Computed values

Within r2SCAN meta-GGA, NaFe4Sb12 [Im-3] is found to have a net spin moment of 0.18 Bohr magnetons per atom.